Formula & System & Functional & Remark & Shortest bond length Pt-Pt [Å] & Longest bond length Pt-Pt [Å] & Bond length Pt-C (to the adsorbate) [Å] \\
\hline
bare Pt(111) & surface Pt atom (bonded to 9 Pt, and to C of the adsorbate; 0.1 Å above the adsorbate-free surface's top heavy atom; one of 3 alike) beside the adsorbed product of the step CCTBA → CO* + C11H10Co2O5* (CCTBA dissociates at its Co-C bond), coverage 0.94 per nm² & r²SCAN+rVV10 & the program warned about the relaxation's electronic state; the product may have lower forms & 2.70 & 2.85 & 2.08 \\